Formula & System & Theory & Remark & Result \\
\hline
amorphous SiO2 with 4.1 OH per nm² & reaction O-H* + CCTBA → O-Co2(CO)6(C6H10·H)* (CCTBA = dicobalt hexacarbonyl tert-butylacetylene) at a full inhibitor layer of (dimethylamino)trimethylsilane (bound by SiMe3(NMe2) + H* → SiC3H9* + C2H7N; 2.8 per nm²), less one molecule per cell,, 1.45 nm² cell & rev-vdW-DF2//r2SCAN+rVV10 & not checked against measurements; one patch of a glass that a learned potential made; the slab has a lower form & energy of the adsorbed products relative to the separated reactants 1.27 eV \\
bare W(110) & reaction HfCl4 → HfCl3* + Cl* at a full inhibitor layer of acetone (bound by acetone → C3H5O* + ½ H2; 4.7 per nm²), less one molecule per cell,, 1.48 nm² cell & r2SCAN+rVV10 & not checked against measurements & energy of the adsorbed products relative to the separated reactants -0.90 eV \\
amorphous HfO$_{2}$ film surface with an areal OH density of 6.7/nm² & reaction Hf(NMe2)4 → HfC8H24N4(H)* (in which the surface's O-H bond parts, with what it took from the surface in brackets; Hf(NMe2)4 = tetrakis(dimethylamido)hafnium) at a full inhibitor layer of imidazole (bound by imidazole + OH* → C3H3N2* + H2O; 3.3 per nm²), less one molecule per cell,, 1.19 nm² supercell & HSE06-D3(BJ)//r2SCAN+rVV10 & not checked against measurements; one patch of a glass that a learned potential made & energy of the adsorbed products relative to the separated reactants -2.19 eV \\
native oxide of molybdenum, modeled as amorphous MoO$_{3}$ with 4.1 OH per nm² & reaction [C4H9O3P]H* + Hf(NMe2)4 → [C4H9O3P]Hf(NMe2)3* + HNMe2 (Hf(NMe2)4 = tetrakis(dimethylamido)hafnium) at a full inhibitor layer of butylphosphonic acid (bound by BuPO3H2 + OH* → PC4H10O3* + H2O; 3.4 per nm²), 1.46 nm² supercell & optB88-vdW//r2SCAN+rVV10 & not checked against measurements; a chelated product may be lower; its electronic state is in doubt; may be too low, as electrons probably enter the slab's coarsely sampled conduction band; one patch of a glass that a learned potential made & overall energy change of reaction from isolated reactants to isolated products -2.14 eV \\
amorphous Al$_{2}$O$_{3}$ with a surface F density of 7.2 nm⁻² & reaction Mo(PhEt)2 → Mo(PhEt)* + PhEt (Mo(PhEt)2 = bis(ethylbenzene)molybdenum), 2.22 nm² supercell & rev-vdW-DF2//r2SCAN+rVV10 & not checked against measurements; a structure isn't fully relaxed; one patch of a glass that a learned potential made; the slab has a lower form & energy of the adsorbed products relative to the separated reactants 1.04 eV; overall energy change of reaction from isolated reactants to isolated products 1.58 eV; desorption energy of the gaseous by-product 0.54 eV \\
bare TiN(100) & reaction Mn(EtCp)2 → Mn(EtCp)* + EtCp* (Mn(EtCp)2 = bis(ethylcyclopentadienyl)manganese), 1.16 nm² cell & rev-vdW-DF2//r2SCAN+rVV10 & not checked against measurements; a structure isn't fully relaxed; the gas's spin state is unsure & energy of the adsorbed products relative to the separated reactants -3.14 eV \\
clean Mo(110) & reaction MoF6 → MoF4* + F* + F* at a full inhibitor layer of butanal (bound by butanal → C4H7O* + ½ H2; 5.9 per nm²), 1.54 nm² supercell & r2SCAN+rVV10 & not checked against measurements; the inhibitors move aside, over an unknown barrier & energy of the adsorbed products relative to the separated reactants -2.98 eV \\
amorphous WO3 with 4.1 OH per nm² (a model of tungsten's native oxide) & reaction O-H* + MoO2Cl2 → O-MoO2Cl* + HCl at a full inhibitor layer of butylphosphonic acid (bound by BuPO3H2 + OH* → PC4H10O3* + H2O; 1.4 per nm²), 1.46 nm² cell & r2SCAN+rVV10 & not checked against measurements; one patch of a glass that a learned potential made & energy of the adsorbed products relative to the separated reactants -0.44 eV; overall energy change of reaction from isolated reactants to isolated products 0.01 eV \\
clean Ru(0001) & reaction Ru(EtCp)2 → C14H17Ru* + H* (by C-H scission; Ru(EtCp)2 = bis(ethylcyclopentadienyl)ruthenium) at a full inhibitor layer of phenol (bound by phenol → C6H5O* + ½ H2; 2.5 per nm²), less one molecule per cell,, 1.57 nm² supercell & optB88-vdW//r2SCAN+rVV10 & not checked against measurements & energy of the adsorbed products relative to the separated reactants -1.26 eV \\
F/NH-terminated amorphous Si$_{3}$N$_{4}$ (4.3 F nm⁻², 4.3 NH nm⁻²) & reaction F* + Hf(OtBu)4 → OtBu* + HfF(OtBu)3 (Hf(OtBu)4 = tetrakis(tert-butoxo)hafnium), 1.16 nm² supercell & optB88-vdW//r2SCAN+rVV10 & not checked against measurements; its edge-sharing tetrahedra may be unusually reactive; one patch of a glass that a learned potential made; the slab has a lower form & energy of the adsorbed products relative to the separated reactants -1.98 eV; overall energy change of reaction from isolated reactants to isolated products -0.38 eV; desorption energy of the gaseous by-product 1.61 eV \\
clean Cu(111) & reaction [C4H9S]* + TiBr4 → Br* + [C4H9S]TiBr3 at a full inhibitor layer of butanethiol (bound by BuSH → C4H9S* + ½ H2; 6.1 per nm²), less one molecule per cell,, 1.48 nm² supercell & optB88-vdW//r2SCAN+rVV10 & not checked against measurements & overall energy change of reaction from isolated reactants to isolated products 1.05 eV \\
(NH$_{2}$ + H)/Si(100)-(2×1) (1 NH$_{2}$ and 1 H per dimer, all NH$_{2}$ on the same side of the row) & reaction N-H* + HfCl4 → N-HfCl3* + HCl at a full inhibitor layer of butanethiol (bound by BuSH + NH2* → C4H9S* + NH3; 3.4 per nm²), less one molecule per cell,, 1.18 nm² supercell & rev-vdW-DF2//r2SCAN+rVV10 & not checked against measurements & energy of the adsorbed products relative to the separated reactants -0.04 eV; overall energy change of reaction from isolated reactants to isolated products 0.26 eV \\
wurtzite CoO(0001) with 5.7 bridging OH per nm² (a model of cobalt's native oxide) & reaction Mo(NtBu)2(NMe2)2 → Mo(NtBu)2(NMe2)* + NMe2* (Mo(NtBu)2(NMe2)2 = bis(tert-butylimido)bis(dimethylamido)molybdenum), 1.40 nm² cell & optB88-vdW//r2SCAN+rVV10 & not checked against measurements; this method nearly closes the oxide's gap & energy of the adsorbed products relative to the separated reactants -1.73 eV \\
hydroxylated monoclinic ZrO2(-111), with 4.5 bridging OH per nm², carrying the product of O-H* + MoCp2H2 → O-MoH2(C5H5)* + CpH & reaction MoH2(C5H5)* + H2 → MoH3(C5H5)* + H* (with that H on an atom that held the fragment), 1.33 nm² cell & HSE06-D3(BJ)//r2SCAN+rVV10 & not checked against measurements & energy of the adsorbed products relative to the separated reactants -0.85 eV \\
bare TaN(100) (cubic, distorted) & reaction Ru(EtCp)(dmpd) → C14H19Ru* + H* (by C-H scission, on the surface's metal atoms; Ru(EtCp)(dmpd) = (2,4-dimethylpentadienyl)(ethylcyclopentadienyl)ruthenium), 1.54 nm² supercell & rev-vdW-DF2//r2SCAN+rVV10 & not checked against measurements; its electronic state is in doubt; other bonds change too; the ideal slab's distortion is peculiar to this cell & energy of the adsorbed products relative to the separated reactants -2.14 eV \\
Ge(100)-2×1:H, with a single H on every dimer atom & reaction Ge-H* + PH2(tBu) → Ge-tBu* + PH3 (PH2(tBu) = (tert-butyl)phosphine), 1.28 nm² supercell & HSE06-D3(BJ)//r2SCAN+rVV10 & not checked against measurements & overall energy change of reaction from isolated reactants to isolated products -0.41 eV \\